Within DFT-PBEsol, a neutral Sb-on-Ga antisite defect in Ga2SbSr5 (Fmmm, #69) (cell size N_atoms = 32) is found to have an electronic DOS in a window of about ±0.4 eV centered on the Fermi energy of 0.763 states/eV per atom.
A neutral O vacancy (next to 1 As and 2 Co) in AsCoO4 (Pnc2, #30) (cell size N_atoms = 48) was studied in DD-PBE0, where its computed maximum bandgap in the neighbourhood of the Fermi energy equals 1.969 eV and its computed HOMO-LUMO gap equals 1.969 eV.
Within HSEsol, a (001) surface slab of Al8Ir2Rh (thickness ≈ 11 Å, indices referred to the ordered cell, Ti substituted for the outermost Al) is found to have a magnetic moment of 0.22 μB per atom.
Within DFT-PBEsol, a neutral Sc-on-Ni antisite defect in MgNi4Sc (F-43m, #216) (24-atom simulation cell, with respect to the elemental phases) is found to have an E_f of 1.03 eV.